First-principles data

We ran r2SCAN+rVV10 on Cs2SnI6 (Fm-3m) and found that its cohesion energy is 2.61 eV/atom.
We ran AFQMC on cubic Mg2Si (structure from r2SCAN relaxation) and found that its cohesion energy is 2.83 eV/atom.
We ran r2SCAN+rVV10 on Mo5Ge3 (P63/mcm) and found that its cohesion energy is 5.29 eV/atom.
We ran r2SCAN+rVV10 on tephroite (Mn2SiO4) and found that its cohesion energy is 5.76 eV/atom.
When BaSn5 (P6/mmm) is calculated with r2SCAN, the cohesion energy is 3.29 eV/atom.
We ran RPA on ScNi (Pm-3m) (on the r2SCAN structure) and found that its cohesion energy is 4.57 eV/atom.
We ran r2SCAN on Li2CdGeS4 (Pmn21) and found that its cohesion energy is 3.49 eV/atom.
We ran r2SCAN on antifluorite Na2Te and found that its cohesion energy is 2.60 eV/atom. In the lab, it shows a cohesive energy of 2.52 eV per atom (heats of formation).